Computed values

* GeSe$_{2}$S (Pna2$_{1}$, no. 33): HSEsol net magnetization 0.00 Bohr magnetons per atom
* Ca$_{9}$Sn$_{3}$O (P4/mmm, no. 123): DFT-r2SCAN enthalpy of formation -1.01 eV atom⁻¹
* Fe$_{6}$CoRh$_{5}$ (010) (Immm, no. 71): DFT-r2SCAN work function 4.83 eV
* BiCoMn$_{2}$O$_{6}$ (P2$_{1}$/m, no. 11): r2SCAN+U+rVV10 maximum local magnetic moment 3.29 μ_B, spontaneous magnetization 0.00 T, magnetic energy difference ΔE = E$_{other}$ − E$_{FM}$ (lowest-energy other order) -16 meV per magnetic atom